When the aqueous cleavage of the Zr-N bond of Zr(OH)3-NH2 (a cluster model of the oxidised surface of a nitride of Zr) by HCl (3 further explicit waters, etchant at 1 mol/L, its parts already together, a path on which the metal first binds the new group) is calculated with ωB97M-V/SMD//B3LYP-D4 (remark: this method missed its lab check; includes the metal's uptake of water; the metal may hold too few waters), the electronic energy of the second transition state relative to the separated reactants (Zr-O forms and Zr-N breaks) is -149.7 kJ/mol.